{"formula": "cesium holmium thulium oxide (Cs2HoTmO4)", "sg": "P-3m1", "xc": "r²SCAN", "distance to the next valence band [eV]": 0.08}
{"formula": "Rh-Zn-Sn compound RhZnSn", "sg": "P4/nmm", "xc": "r²SCAN", "absorption of a small sphere in water (400 to 700 nm) [μm²/μm³]": 19, "absorption of a small sphere in water (700 to 1350 nm) [μm²/μm³]": 5.8}
{"formula": "Sr2Rh3PtGe4", "sg": "P-4m2", "xc": "r²SCAN", "mean Bader basin volume (Sr) [Å³]": 17.3, "mean Bader basin volume (Rh) [Å³]": 20.9, "mean Bader basin volume (Pt) [Å³]": 22.9, "mean Bader basin volume (Ge) [Å³]": 17.2}
{"formula": "Rb2W2O3(O2)4·3H2O", "sg": "P-1", "xc": "r²SCAN", "electrons per atom (filled shells, Rb 4p)": 6.0, "band centre from the valence band top (filled shells, Rb 4p) [eV]": -9.14, "electrons per atom (filled shells, W 5d)": 3.0, "band centre from the valence band top (filled shells, W 5d) [eV]": -4.67, "electrons per atom (filled shells, O 2p)": 4.6, "band centre from the valence band top (filled shells, O 2p) [eV]": -3.83}
{"formula": "C19H16ClRh", "sg": "C2", "xc": "r²SCAN+rVV10 shifted to the HSE06 gap", "refractive index at long wavelengths": 1.90, "electronic permittivity": 3.62, "refractive index at 589 nm": 1.99, "birefringence at long wavelengths": 0.169, "birefringence at 589 nm": 0.213, "Abbe number": 11}
{"formula": "strontium zinc iridium oxide (Sr2ZnIrO6)", "sg": "P-1", "xc": "r²SCAN", "mean Bader basin volume (Sr) [Å³]": 15.7, "mean Bader basin volume (Zn) [Å³]": 8.1, "mean Bader basin volume (Ir) [Å³]": 10.3, "mean Bader basin volume (O) [Å³]": 12.3}
{"formula": "Yb3Sn5", "sg": "Cmcm", "xc": "r²SCAN", "interband ε2 (3 eV)": 14, "interband ε2 (5 eV)": 7.4}
{"formula": "Rb3LiZn2F8", "sg": "P-3m1", "xc": "r²SCAN", "volume [Å³/atom]": 16.2}
{"formula": "Rb2AgSb", "sg": "Cmcm", "xc": "r²SCAN+rVV10", "energy of formation [eV/atom]": -0.47}
{"formula": "aluminum titanium oxide (AlTi2O5)", "sg": "Cmcm", "xc": "r²SCAN+U", "volume [Å³/atom]": 10.9}
{"formula": "sodium cobalt oxide (Na7Co2O6)", "sg": "Cc", "xc": "r²SCAN+U", "energy above hull [meV/atom]": 5, "density [g/cm³]": 2.93}
{"formula": "barium silver fluoride (BaAgF4)", "sg": "Cmcm", "xc": "r²SCAN", "elastic constant (C44) [GPa]": 9.4, "elastic constant (C55) [GPa]": 25.4, "elastic constant (C66) [GPa]": 4.3}
{"formula": "Ta-W compound TaW", "sg": "Cmmm", "xc": "r²SCAN", "plasma frequency [eV]": 7.77, "rms Fermi velocity [×10⁵ m/s]": 7.15, "resistivity times mean free path [×10⁻¹⁶ Ω m²]": 6.45, "lowest plasma frequency [eV]": 7.70, "highest plasma frequency [eV]": 7.87, "resistivity times mean free path along best axis [×10⁻¹⁶ Ω m²]": 6.16}
{"formula": "MgMnGaO4", "sg": "P4122", "xc": "r²SCAN+U shifted to the HSE06 gap", "refractive index at long wavelengths": 1.91, "electronic permittivity": 3.64, "refractive index at 589 nm": 1.95, "birefringence at long wavelengths": 0.162, "birefringence at 589 nm": 0.182, "Abbe number": 31}
{"formula": "Mn2Pd9Sb", "sg": "P4/mmm", "xc": "r²SCAN", "log moment slope with log volume": 0.27, "hydrostatic bulk modulus [GPa]": 162}
{"formula": "NiSbP", "sg": "P213", "xc": "r²SCAN", "electrons per atom (filled shells, Ni 3d)": 8.8, "band centre from the Fermi level (filled shells, Ni 3d) [eV]": -2.63, "electrons per atom (filled shells, Sb 5s)": 1.7, "band centre from the Fermi level (filled shells, Sb 5s) [eV]": -9.31, "electrons per atom (filled shells, Sb 5p)": 3.1, "band centre from the Fermi level (filled shells, Sb 5p) [eV]": -3.74}